Relaxed structures from a DFT study of an O vacancy near the interface of HfO2 on GaN(0001)

They can include metastable forms and reference structures, such as a clean host or a free molecule. Learned potentials proposed many of the starting structures, and made any amorphous part.

A reaction's end (Ga75H5Hf36N75O72, charge +1), relaxed in r2SCAN:
263
Lattice="11.4785 0 0 -0.4415 11.47 0 0.3635 -0.1144 23.3649" pbc="T T T"
N 6.72 0.423 0.08
N 8.944 2.604 0.063
N 5.78 3.382 0.069
N 2.56 3.981 0.104
N 10.977 4.726 0.128
N 4.888 6.385 0.113
N 1.831 7.028 0.14
N 10.25 7.877 0.098
N 0.995 10.257 0.103
N 0.572 1.595 0.16
N 7 8.639 0.202
N 4.163 9.348 0.21
N 8.01 5.641 0.265
N 9.328 10.93 0.324
N 3.668 0.982 0.36
Ga 4.37 4.571 0.718
Ga 0.555 8.435 0.707
Ga 8.815 9.082 0.726
Ga 8.483 0.849 0.785
Ga 10.727 2.915 0.805
Ga 7.549 3.792 0.777
Ga 1.256 5.265 0.802
Ga 9.835 6.107 0.822
Ga 5.84 10.082 0.843
Ga 2.797 10.599 0.763
Ga 5.393 1.63 0.868
Ga 2.245 2.204 0.892
Ga 6.631 6.862 0.942
Ga 3.551 7.608 0.893
Ga -0.337 11.392 0.98
N 4.444 4.573 2.717
N 0.514 8.394 2.708
N 8.883 9.136 2.725
N 8.47 0.764 2.752
N 5.38 1.542 2.801
N 2.268 2.258 2.828
N 10.678 3.003 2.779
N 7.577 3.815 2.751
N 1.356 5.317 2.763
N 9.779 6.1 2.777
N 6.666 6.855 2.847
N 3.577 7.62 2.819
N 5.826 9.976 2.797
N 2.73 10.668 2.757
N -0.374 11.418 2.878
Ga 6.713 0.274 3.429
Ga 3.61 0.98 3.406
Ga 8.904 2.536 3.41
Ga 5.799 3.335 3.394
Ga 2.697 4.058 3.404
Ga 11.084 4.799 3.413
Ga 8.021 5.587 3.429
Ga 4.889 6.333 3.428
Ga 1.796 7.104 3.401
Ga 10.225 7.893 3.382
Ga 7.131 8.665 3.411
Ga 4.057 9.419 3.404
Ga 0.982 10.142 3.425
Ga 9.31 10.914 3.412
Ga 0.503 1.75 3.462
N 6.706 0.237 5.375
N 3.604 0.988 5.36
N 0.499 1.76 5.406
N 8.903 2.525 5.378
N 5.81 3.308 5.353
N 2.708 4.061 5.368
N 11.093 4.813 5.381
N 8.015 5.588 5.385
N 4.913 6.35 5.377
N 1.814 7.107 5.367
N 10.218 7.88 5.356
N 7.133 8.644 5.369
N 4.049 9.402 5.364
N 0.954 10.157 5.383
N 9.328 10.925 5.371
Ga 8.466 0.737 6.017
Ga 5.375 1.51 5.971
Ga 2.277 2.265 5.986
Ga 10.661 3.039 6.038
Ga 7.578 3.801 6.002
Ga 4.479 4.569 5.993
Ga 1.377 5.327 6.011
Ga 9.782 6.101 6.015
Ga 6.681 6.867 6.008
Ga 3.584 7.624 5.998
Ga 0.495 8.378 6.016
Ga 8.894 9.146 6.019
Ga 5.811 9.917 6
Ga 2.725 10.672 5.995
Ga 11.097 11.435 6
N 5.387 1.491 7.915
N 2.279 2.262 7.939
N 4.493 4.564 7.94
N 2.721 10.672 7.947
N 11.54 -0.017 7.962
N 8.471 0.723 7.979
N 10.672 3.042 8.023
N 7.592 3.789 7.962
N 1.379 5.325 7.987
N 9.779 6.094 7.987
N 6.679 6.867 7.974
N 3.581 7.62 7.965
N 0.487 8.377 7.979
N 8.894 9.149 7.98
N 5.806 9.906 7.953
Ga 3.624 0.994 8.54
Ga 5.811 3.268 8.542
Ga 2.732 4.042 8.548
Ga 6.692 0.21 8.584
Ga 0.532 1.75 8.605
Ga 8.898 2.499 8.599
Ga 11.095 4.839 8.649
Ga 8.003 5.588 8.591
Ga 4.908 6.349 8.595
Ga 1.82 7.115 8.606
Ga 10.196 7.877 8.645
Ga 7.129 8.656 8.634
Ga 4.047 9.403 8.592
Ga 0.946 10.176 8.56
Ga 9.354 10.918 8.636
N 6.701 0.193 10.535
N 3.65 0.999 10.469
N 5.822 3.245 10.474
N 2.768 4.027 10.488
N 7.979 5.576 10.547
N 0.941 10.188 10.499
N 0.562 1.766 10.609
N 8.905 2.473 10.602
N 4.88 6.347 10.567
N 1.798 7.108 10.597
N 10.186 7.872 10.608
N 7.119 8.67 10.593
N 4.032 9.409 10.554
N 9.379 10.919 10.602
N 11.103 4.842 10.688
Ga 2.385 2.26 11.133
Ga 10.675 3.021 11.112
Ga 7.549 3.778 11.075
Ga 4.529 4.522 11.125
Ga 1.478 5.271 11.139
Ga 6.667 6.888 11.147
Ga 0.467 8.439 11.116
Ga 2.71 10.709 11.085
Ga 11.577 -0.042 11.239
Ga 8.443 0.644 11.167
Ga 5.403 1.482 11.168
Ga 3.567 7.649 11.187
Ga 9.697 6.121 11.305
Ga 5.773 9.929 11.263
Ga 8.879 9.148 11.354
H 10.597 2.848 12.831
O 2.078 5.249 12.95
H 8.854 9.241 12.904
O 2.496 11.031 12.87
O 5.407 1.26 12.979
O 2.543 2.376 13.029
O 7.525 3.663 12.954
O 4.806 4.214 12.953
O 6.403 6.899 12.99
O 0.624 8.62 12.992
O 0.305 0.098 13.105
O 8.332 0.569 13.095
O 9.242 6.237 13.077
O 3.383 7.874 13.075
O 5.641 9.923 13.134
Hf 1.54 7.03 13.877
Hf 0.764 1.87 14.012
Hf 8.729 2.399 13.971
Hf 6.431 5.106 14.081
Hf 3.941 0.82 14.166
Hf 5.121 8.026 14.188
Hf 1.24 10.157 14.329
Hf 3.357 4.335 14.357
O 4.701 6.04 14.62
Hf 6.844 11.026 14.602
O 11.446 5.982 14.669
O 9.128 4.067 15.012
Hf 9.445 6.193 15.009
O 6.812 8.971 14.984
O 1.876 0.799 15.149
O 10.469 1.799 15.223
O 1.478 3.425 15.166
O 3.08 10.455 15.171
O 2.42 5.916 15.419
O 7.717 1.727 15.5
O 3.961 2.513 15.481
O 1.463 8.279 15.464
O 5.57 0.387 15.554
O 7.456 6.256 15.567
O 6.008 4.081 15.758
O -0.147 10.165 15.777
O 8.523 10.733 15.848
O 4.288 8.383 16.114
O 9.694 7.948 16.223
Hf 0.699 4.951 16.32
Hf 10.698 0.171 16.647
Hf 5.956 2.231 16.727
Hf 7.841 8.859 16.669
Hf 9.379 3.181 16.916
O 9.991 5.28 16.881
Hf 4.185 10.385 16.869
Hf 2.977 7.131 16.999
Hf 2.507 2.227 17.093
O 6.227 10.167 17.133
Hf 0.001 8.599 17.18
O 4.656 5.865 17.302
O 2.437 4.367 17.357
Hf 6.674 5.47 17.422
O 0.835 1.17 17.524
O 11.412 3.547 17.533
O 0.73 6.605 17.499
O 7.537 3.477 17.562
O 3.559 0.531 17.715
O 6.894 7.51 17.89
O 2.062 8.923 17.854
O 9.783 1.452 17.98
O 4.423 2.842 18.124
O 10.609 10.219 18.162
O 6.133 0.934 18.355
O 8.194 9.581 18.668
Hf 3.829 4.758 18.809
O 8.423 5.832 18.823
Hf 10.398 5.682 18.867
O 4.421 9.859 18.861
O 3.072 6.738 19.059
O 10.477 7.703 19.107
Hf 11.517 2.258 19.172
Hf 6.385 10.58 19.165
O 2.093 2.714 19.289
O 5.868 4.86 19.252
Hf 4.334 1.134 19.649
O 10.082 3.746 19.583
Hf 7.884 7.601 19.727
Hf 2.85 8.93 19.72
Hf 9.648 10.476 19.946
O 11.404 0.565 20.288
O 8.373 0.174 20.426
O 6.425 8.93 20.441
O 2.358 10.728 20.372
O 5.553 2.504 20.699
O 1.37 5.124 20.718
O 5.724 0.059 20.753
O 1.354 7.9 20.852
O 3.901 4.704 20.957
O 9.037 8.741 20.995
O 10.074 5.915 21.055
O 3.998 7.921 21.121
O 7.939 3.429 21.25
Hf 6.15 4.413 21.17
O 6.883 6.466 21.18
O 11.165 9.877 21.244
O 2.957 1.512 21.31
O 11.653 2.856 21.264
Hf 10.845 7.847 21.315
Hf 2.119 3.355 21.444
Hf 2.637 6.444 21.441
Hf 7.107 1.346 21.503
Hf 1.439 -0.044 21.618
Hf 9.985 3.934 21.645
Hf 5.771 8.035 22.075
H 8.27 5.764 22.638
H 3.99 0.971 22.707
H 9.787 10.82 22.676

A reaction's end (Ga75H5Hf36N75O72, charge +1), relaxed in r2SCAN:
263
Lattice="11.4785 0 0 -0.4415 11.47 0 0.3635 -0.1144 23.3649" pbc="T T T"
N 6.718 0.423 0.079
N 8.943 2.602 0.064
N 5.778 3.384 0.068
N 2.558 3.982 0.104
N 10.975 4.725 0.128
N 4.886 6.386 0.114
N 1.829 7.028 0.141
N 10.25 7.876 0.098
N 0.994 10.256 0.104
N 0.57 1.595 0.161
N 6.999 8.639 0.203
N 4.16 9.348 0.21
N 8.009 5.641 0.266
N 9.327 10.929 0.324
N 3.664 0.982 0.361
Ga 4.366 4.572 0.717
Ga 0.553 8.435 0.71
Ga 8.815 9.08 0.725
Ga 8.482 0.847 0.784
Ga 10.726 2.914 0.806
Ga 7.548 3.791 0.776
Ga 1.254 5.265 0.802
Ga 9.834 6.108 0.822
Ga 5.837 10.082 0.841
Ga 2.794 10.599 0.766
Ga 5.389 1.63 0.863
Ga 2.242 2.205 0.894
Ga 6.629 6.862 0.942
Ga 3.549 7.609 0.893
Ga -0.338 11.392 0.978
N 4.434 4.575 2.716
N 0.508 8.395 2.712
N 8.879 9.134 2.724
N 8.463 0.762 2.752
N 5.37 1.542 2.796
N 2.26 2.26 2.829
N 10.671 3.004 2.78
N 7.57 3.817 2.75
N 1.349 5.318 2.764
N 9.775 6.101 2.776
N 6.659 6.856 2.846
N 3.569 7.62 2.82
N 5.819 9.974 2.794
N 2.722 10.669 2.759
N -0.378 11.419 2.876
Ga 6.702 0.273 3.419
Ga 3.6 0.981 3.407
Ga 8.897 2.536 3.406
Ga 5.787 3.336 3.386
Ga 2.687 4.06 3.408
Ga 11.078 4.8 3.415
Ga 8.018 5.591 3.425
Ga 4.882 6.334 3.426
Ga 1.788 7.104 3.406
Ga 10.22 7.892 3.386
Ga 7.126 8.666 3.409
Ga 4.049 9.419 3.404
Ga 0.974 10.144 3.429
Ga 9.308 10.911 3.407
Ga 0.496 1.751 3.463
N 5.79 3.309 5.342
N 6.685 0.235 5.362
N 3.588 0.992 5.363
N 0.486 1.763 5.406
N 8.889 2.524 5.377
N 2.692 4.063 5.373
N 11.083 4.812 5.382
N 8.011 5.597 5.38
N 4.904 6.352 5.375
N 1.802 7.106 5.374
N 10.21 7.877 5.362
N 7.126 8.647 5.367
N 4.035 9.402 5.363
N 0.942 10.163 5.388
N 9.325 10.92 5.365
Ga 11.529 -0.025 6.013
Ga 8.449 0.721 5.988
Ga 5.36 1.512 5.964
Ga 2.26 2.268 5.997
Ga 10.65 3.04 6.039
Ga 7.556 3.811 5.973
Ga 4.464 4.572 5.99
Ga 1.362 5.327 6.025
Ga 9.779 6.098 6.026
Ga 6.673 6.87 6.005
Ga 3.573 7.624 5.997
Ga 0.486 8.383 6.022
Ga 8.887 9.144 6.021
Ga 5.798 9.915 5.994
Ga 2.713 10.675 5.998
N 8.443 0.693 7.942
N 5.37 1.493 7.91
N 7.554 3.81 7.928
N 4.477 4.571 7.937
N 5.79 9.898 7.946
N 2.707 10.676 7.95
N 11.527 0.006 7.978
N 2.252 2.269 7.952
N 10.63 3.039 8.025
N 1.356 5.321 8.006
N 9.781 6.086 8.003
N 6.672 6.871 7.972
N 3.569 7.619 7.963
N 0.478 8.388 7.986
N 8.889 9.148 7.983
Ga 3.603 1.001 8.538
Ga 8.83 2.487 8.479
Ga 5.789 3.273 8.532
Ga 6.668 0.201 8.571
Ga 2.721 4.046 8.553
Ga 7.998 5.594 8.583
Ga 4.9 6.353 8.593
Ga 1.808 7.12 8.604
Ga 7.121 8.659 8.631
Ga 4.031 9.403 8.59
Ga 0.93 10.192 8.571
Ga 9.346 10.922 8.634
Ga 0.499 1.781 8.658
Ga 11.077 4.81 8.7
Ga 10.192 7.876 8.652
N 6.669 0.171 10.521
N 3.65 1.006 10.467
N 8.741 2.386 10.482
H 9.752 2.487 10.502
N 5.826 3.249 10.464
N 2.782 4.036 10.494
N 7.994 5.584 10.541
N 0.927 10.215 10.511
N 4.886 6.354 10.566
N 1.807 7.139 10.593
N 10.189 7.881 10.616
N 7.119 8.675 10.59
N 4.021 9.413 10.55
N 9.381 10.928 10.605
N 0.542 1.828 10.655
N 11.127 4.854 10.74
Ga 2.398 2.265 11.146
Ga 7.544 3.804 11.064
Ga 4.541 4.527 11.128
Ga 1.521 5.316 11.132
Ga 6.673 6.894 11.145
Ga 0.467 8.462 11.126
Ga 2.703 10.718 11.085
Ga 8.398 0.579 11.171
Ga 5.402 1.486 11.161
Ga 3.576 7.659 11.191
Ga 11.575 0.005 11.265
Ga 9.709 6.131 11.323
Ga 5.756 9.917 11.263
Ga 8.882 9.151 11.354
Ga 11.049 3.212 11.763
O 7.559 3.663 12.927
O 2.114 5.258 12.949
H 8.847 9.256 12.904
O 2.514 11.034 12.872
O 5.424 1.268 12.97
O 2.572 2.379 13.046
O 4.844 4.22 12.951
O 6.414 6.905 12.988
O 0.64 8.62 13.001
O 0.331 0.087 13.138
O 8.334 0.584 13.084
O 9.229 6.252 13.088
O 3.397 7.875 13.079
O 5.651 9.926 13.132
Hf 8.784 2.418 13.948
Hf 1.556 7.027 13.883
Hf 0.791 1.86 14.054
Hf 6.473 5.112 14.08
Hf 3.969 0.817 14.166
Hf 5.134 8.03 14.194
Hf 1.269 10.155 14.338
Hf 3.394 4.337 14.357
O 4.731 6.038 14.621
Hf 6.868 11.039 14.602
O 11.459 5.971 14.662
O 9.087 4.086 15.015
Hf 9.459 6.206 15.02
O 6.822 8.984 14.982
O 1.941 0.788 15.176
O 10.492 1.819 15.224
O 1.521 3.411 15.197
O 3.126 10.433 15.157
O 2.441 5.911 15.42
O 7.754 1.735 15.487
O 4.005 2.518 15.482
O 1.48 8.274 15.471
O 5.598 0.389 15.554
O 7.468 6.29 15.577
O 6.042 4.09 15.755
O -0.118 10.173 15.789
O 8.539 10.732 15.847
O 4.308 8.374 16.127
O 9.711 7.956 16.226
Hf 0.716 4.948 16.322
Hf 10.704 0.164 16.658
Hf 5.98 2.233 16.72
Hf 7.844 8.847 16.669
Hf 9.38 3.181 16.91
O 10 5.28 16.873
Hf 4.207 10.384 16.869
Hf 2.99 7.126 17.005
Hf 2.529 2.224 17.083
O 6.245 10.163 17.138
Hf 0.017 8.599 17.189
O 4.666 5.855 17.302
O 2.444 4.369 17.372
Hf 6.683 5.472 17.423
O 0.843 1.185 17.515
O 11.411 3.562 17.544
O 0.741 6.601 17.497
O 7.547 3.474 17.572
O 3.572 0.524 17.712
O 6.894 7.511 17.9
O 2.069 8.918 17.86
O 9.793 1.455 17.979
O 4.439 2.84 18.119
O 10.62 10.223 18.167
O 6.142 0.929 18.349
O 8.206 9.576 18.669
Hf 3.841 4.753 18.813
O 8.437 5.835 18.817
Hf 10.411 5.675 18.863
O 4.434 9.853 18.861
O 3.086 6.736 19.062
O 10.499 7.7 19.107
Hf 11.53 2.261 19.17
Hf 6.395 10.578 19.168
O 2.111 2.706 19.292
O 5.881 4.863 19.255
Hf 4.342 1.138 19.643
O 10.088 3.745 19.589
Hf 7.891 7.597 19.732
Hf 2.861 8.93 19.722
Hf 9.654 10.476 19.95
O 11.411 0.566 20.285
O 8.381 0.173 20.428
O 6.434 8.93 20.446
O 2.363 10.726 20.37
O 5.731 0.061 20.75
O 5.561 2.505 20.696
O 1.379 5.123 20.716
O 1.364 7.899 20.853
O 3.911 4.701 20.961
O 9.046 8.738 20.994
O 10.079 5.915 21.053
O 4.004 7.918 21.123
Hf 6.156 4.414 21.172
O 6.891 6.466 21.185
O 11.171 9.876 21.245
O 2.965 1.509 21.314
O 11.662 2.857 21.265
O 7.944 3.429 21.253
Hf 10.855 7.844 21.313
Hf 2.128 3.352 21.442
Hf 2.643 6.442 21.444
Hf 7.113 1.347 21.503
Hf 1.445 -0.045 21.616
Hf 9.991 3.934 21.646
Hf 5.775 8.034 22.077
H 8.269 5.764 22.639
H 3.983 0.97 22.707
H 9.787 10.819 22.676

A reaction's end (Ga75H5Hf36N75O72, charge +1), relaxed in HSE06:
263
Lattice="11.4785 0 0 -0.4415 11.47 0 0.3635 -0.1144 23.3649" pbc="T T T"
N 6.721 0.427 0.09
N 8.947 2.604 0.079
N 5.779 3.385 0.078
N 2.563 3.984 0.112
N 10.975 4.724 0.144
N 4.884 6.395 0.13
N 10.249 7.876 0.104
N 0.991 10.259 0.116
N 0.573 1.597 0.179
N 1.832 7.028 0.162
N 6.998 8.64 0.212
N 4.162 9.349 0.223
N 8.007 5.642 0.275
N 9.33 10.931 0.337
N 3.665 0.985 0.365
Ga 4.372 4.575 0.725
Ga 0.552 8.435 0.714
Ga 8.817 9.082 0.735
Ga 8.485 0.849 0.796
Ga 10.729 2.914 0.821
Ga 7.549 3.792 0.784
Ga 1.256 5.262 0.813
Ga 9.833 6.109 0.829
Ga 2.794 10.603 0.771
Ga 5.391 1.632 0.873
Ga 2.245 2.206 0.903
Ga 3.55 7.613 0.911
Ga 5.839 10.084 0.852
Ga 6.632 6.864 0.953
Ga -0.336 11.394 0.991
N 4.444 4.576 2.723
N 0.513 8.396 2.715
N 8.883 9.137 2.733
N 8.47 0.765 2.76
N 5.38 1.544 2.805
N 2.269 2.261 2.837
N 10.678 3.004 2.791
N 7.576 3.816 2.757
N 1.356 5.317 2.772
N 9.779 6.101 2.783
N 3.577 7.623 2.832
N 5.826 9.979 2.804
N 2.73 10.67 2.764
N 6.666 6.857 2.855
N -0.373 11.42 2.887
Ga 6.713 0.276 3.432
Ga 3.61 0.982 3.41
Ga 8.903 2.538 3.414
Ga 5.798 3.337 3.397
Ga 2.698 4.061 3.41
Ga 11.083 4.801 3.418
Ga 8.021 5.588 3.433
Ga 4.889 6.335 3.434
Ga 1.795 7.106 3.406
Ga 10.225 7.894 3.386
Ga 7.131 8.667 3.415
Ga 4.057 9.422 3.409
Ga 0.982 10.143 3.429
Ga 9.311 10.915 3.416
Ga 0.505 1.751 3.468
N 6.706 0.24 5.377
N 3.605 0.99 5.364
N 0.5 1.762 5.41
N 8.903 2.528 5.382
N 5.81 3.31 5.356
N 2.709 4.063 5.372
N 11.093 4.815 5.385
N 8.016 5.59 5.387
N 4.913 6.351 5.381
N 1.815 7.109 5.371
N 10.218 7.882 5.359
N 7.133 8.647 5.372
N 4.049 9.405 5.368
N 0.956 10.159 5.385
N 9.328 10.927 5.374
Ga 8.466 0.739 6.017
Ga 5.375 1.512 5.972
Ga 2.279 2.267 5.986
Ga 10.661 3.041 6.037
Ga 7.578 3.803 6.002
Ga 4.479 4.57 5.994
Ga 1.378 5.33 6.011
Ga 9.782 6.103 6.014
Ga 6.682 6.869 6.008
Ga 3.584 7.627 5.998
Ga 0.496 8.38 6.016
Ga 8.894 9.148 6.018
Ga 5.812 9.92 6
Ga 2.726 10.675 5.996
Ga 11.098 11.437 5.999
N 5.387 1.494 7.915
N 2.281 2.264 7.938
N 4.494 4.566 7.941
N 2.723 10.675 7.946
N 11.541 -0.015 7.959
N 8.471 0.726 7.978
N 10.672 3.044 8.022
N 7.591 3.793 7.963
N 1.381 5.328 7.985
N 9.78 6.097 7.984
N 6.68 6.869 7.972
N 3.582 7.622 7.964
N 0.49 8.38 7.977
N 8.895 9.151 7.977
N 5.807 9.908 7.952
Ga 3.625 0.996 8.537
Ga 5.811 3.27 8.541
Ga 2.732 4.045 8.543
Ga 6.692 0.213 8.579
Ga 0.534 1.751 8.597
Ga 8.897 2.502 8.593
Ga 11.096 4.843 8.641
Ga 8.004 5.591 8.587
Ga 4.909 6.351 8.591
Ga 1.822 7.118 8.601
Ga 10.199 7.88 8.637
Ga 7.129 8.657 8.627
Ga 4.048 9.406 8.589
Ga 0.948 10.179 8.556
Ga 9.356 10.921 8.627
N 6.703 0.194 10.529
N 3.651 1.003 10.467
N 5.823 3.247 10.473
N 2.767 4.03 10.482
N 7.981 5.58 10.542
N 4.033 9.412 10.55
N 0.944 10.192 10.493
N 0.564 1.768 10.599
N 8.905 2.477 10.597
N 4.881 6.349 10.561
N 1.8 7.111 10.589
N 10.192 7.877 10.597
N 7.119 8.669 10.584
N 9.382 10.924 10.591
N 11.105 4.844 10.677
Ga 2.384 2.264 11.124
Ga 10.678 3.024 11.087
Ga 7.55 3.784 11.069
Ga 4.527 4.523 11.115
Ga 1.478 5.276 11.128
Ga 6.667 6.889 11.142
Ga 0.472 8.443 11.108
Ga 2.711 10.712 11.081
Ga 11.58 -0.038 11.228
Ga 8.446 0.647 11.153
Ga 5.404 1.481 11.165
Ga 3.568 7.651 11.18
Ga 9.702 6.127 11.293
Ga 8.882 9.15 11.333
Ga 5.776 9.928 11.25
H 10.602 2.843 12.819
O 4.787 4.214 12.945
O 2.061 5.255 12.943
H 8.854 9.248 12.889
O 2.498 11.031 12.867
O 5.406 1.249 12.974
O 2.532 2.382 13.022
O 7.526 3.677 12.95
O 6.4 6.892 12.986
O 0.638 8.621 12.984
O 0.31 0.102 13.093
O 8.336 0.576 13.079
O 9.273 6.253 13.065
O 3.389 7.87 13.067
O 5.656 9.915 13.122
Hf 1.543 7.035 13.877
Hf 0.763 1.869 14.005
Hf 8.731 2.405 13.952
Hf 6.404 5.1 14.075
Hf 3.94 0.818 14.165
Hf 5.124 8.027 14.183
Hf 3.336 4.331 14.345
Hf 1.242 10.164 14.324
O 4.692 6.043 14.613
Hf 6.845 11.03 14.577
O 11.451 5.995 14.68
O 9.182 4.058 14.988
Hf 9.447 6.196 14.995
O 6.806 8.981 14.991
O 1.876 0.795 15.135
O 10.469 1.789 15.211
O 1.472 3.423 15.165
O 3.082 10.466 15.17
O 2.417 5.912 15.413
O 7.714 1.738 15.476
O 3.955 2.506 15.476
O 7.458 6.214 15.543
O 1.462 8.287 15.457
O 5.579 0.379 15.551
O 5.989 4.074 15.756
O -0.148 10.166 15.772
O 8.512 10.748 15.845
O 4.279 8.387 16.105
O 9.685 7.952 16.215
Hf 0.699 4.955 16.318
Hf 10.704 0.173 16.644
Hf 5.965 2.229 16.72
Hf 7.845 8.89 16.675
Hf 9.387 3.183 16.891
O 9.976 5.287 16.875
Hf 4.185 10.382 16.871
Hf 2.974 7.128 16.997
Hf 2.518 2.228 17.094
Hf -0.001 8.591 17.168
O 6.217 10.155 17.156
O 4.658 5.87 17.308
O 2.441 4.362 17.351
Hf 6.675 5.467 17.408
O 0.832 1.192 17.514
O 7.544 3.477 17.537
O 0.744 6.608 17.478
O 11.393 3.576 17.553
O 3.557 0.531 17.718
O 6.918 7.499 17.866
O 2.061 8.909 17.857
O 9.792 1.465 17.965
O 4.423 2.836 18.122
O 10.592 10.212 18.148
O 6.126 0.928 18.352
O 8.182 9.575 18.679
Hf 3.833 4.758 18.806
O 8.411 5.823 18.84
Hf 10.375 5.666 18.868
O 4.405 9.87 18.868
O 3.069 6.73 19.059
O 10.505 7.684 19.104
Hf 11.516 2.259 19.172
O 5.871 4.848 19.24
Hf 6.373 10.573 19.179
O 2.091 2.727 19.296
Hf 4.348 1.133 19.64
O 10.089 3.742 19.609
Hf 7.859 7.596 19.727
Hf 2.846 8.911 19.724
Hf 9.646 10.466 19.943
O 11.405 0.553 20.274
O 8.373 0.165 20.43
O 6.411 8.915 20.442
O 2.338 10.694 20.386
O 5.566 2.497 20.699
O 5.732 0.062 20.753
O 1.381 5.114 20.773
O 1.361 7.885 20.872
O 3.915 4.699 20.953
O 9.038 8.718 20.974
O 10.085 5.906 21.059
O 3.996 7.913 21.131
Hf 6.159 4.403 21.155
O 6.869 6.461 21.189
O 2.957 1.491 21.303
O 11.66 2.838 21.272
O 7.945 3.416 21.266
Hf 10.846 7.835 21.31
O 11.147 9.872 21.253
Hf 2.125 3.342 21.446
Hf 7.115 1.344 21.508
Hf 2.646 6.436 21.47
Hf 1.435 -0.055 21.615
Hf 10 3.927 21.662
Hf 5.765 8.029 22.092
H 3.978 0.975 22.714
H 8.265 5.763 22.651
H 9.795 10.814 22.693
